Te3Se5 (space group Pm-3m) by PET-OMAD-S (machine-learned potential) → arithmetic mean of the Voigt and Reuss shear moduli 19.76 GPa, Young's modulus E in the Hill approximation 54.16 GPa, stiffness matrix element C11 131.2 GPa, stiffness matrix element C12 39.09 GPa, stiffness matrix element C44 10.28 GPa, highest Γ-point phonon frequency of the simulation cell 184.2 1/cm
W2Co2BP (space group Pmn2_1) by MACE-MPA-0 (machine-learned potential) → arithmetic mean of the Voigt and Reuss shear moduli 139.4 GPa, Young's modulus E in the Hill approximation 366.8 GPa, Poisson's ratio (Hill) 0.315, polycrystalline P-wave velocity 6.257 km s⁻¹, S-wave velocity of the polycrystalline material 3.250 km s⁻¹, Debye temperature ΘD from the average sound velocity 486.1 K
HfZrTiN3 (space group I4mm) by PET-OMat-S (machine-learned potential) → arithmetic mean of the Voigt and Reuss shear moduli 137.6 GPa, Young's modulus E in the Hill approximation 348.4 GPa, stiffness matrix element C11 449.5 GPa, stiffness matrix element C12 199.3 GPa, stiffness matrix element C13 127.2 GPa, stiffness matrix element C33 436.3 GPa
Y3ScB8 (space group P6/mmm) by MACE-MPA-0 (machine-learned potential) → arithmetic mean of the Voigt and Reuss shear moduli 140.7 GPa, Young's modulus E in the Hill approximation 329.6 GPa, stiffness matrix element C11 390.2 GPa, stiffness matrix element C12 59.38 GPa, stiffness matrix element C13 75.39 GPa, stiffness matrix element C33 309.9 GPa
ordered Mo0.5W0.5O3 (space group Amm2) by DFT-PBEsol → arithmetic mean of the Voigt and Reuss shear moduli 61.47 GPa, Young's modulus E in the Hill approximation 160.6 GPa, Poisson's ratio (Hill) 0.306, polycrystalline P-wave velocity 6.281 km s⁻¹, S-wave velocity of the polycrystalline material 3.320 km s⁻¹, Debye temperature ΘD from the average sound velocity 458.6 K
C (space group Fd-3m) by GFN1-xTB (tight binding) → arithmetic mean of the Voigt and Reuss shear moduli 508.3 GPa, Young's modulus E in the Hill approximation 1156 GPa, stiffness matrix element C11 1068 GPa, stiffness matrix element C12 261.2 GPa, stiffness matrix element C44 593.3 GPa, Poisson's ratio (Hill) 0.137; vs observed: shear modulus = 533 GPa (diamond, polycrystal, 298 K), Young's modulus = 1200 GPa (diamond, 298 K), C11 = 1040 GPa (diamond, single crystal, 298 K), C12 = 125.2 GPa (diamond), C44 = 576 GPa (cubic, single crystal), Poisson's ratio = 0.07 (diamond, CVD)
CoNiAlIn (space group I4/mmm) by PET-OMat-S (machine-learned potential) → arithmetic mean of the Voigt and Reuss shear moduli 39.06 GPa, Young's modulus E in the Hill approximation 107.2 GPa, highest Γ-point phonon frequency of the simulation cell 268.2 1/cm, mixing energy relative to CoNiIn2 and CoNiAl2 in the P4/mmm structure 84.71 meV atom⁻¹, Poisson's ratio (Hill) 0.372, polycrystalline P-wave velocity 4.947 km s⁻¹
Cu2InGaO4 (space group P-3m1) by DFT-PBE → arithmetic mean of the Voigt and Reuss shear moduli 41.71 GPa, Young's modulus E in the Hill approximation 113.1 GPa, stiffness matrix element C11 170.6 GPa, stiffness matrix element C12 78.73 GPa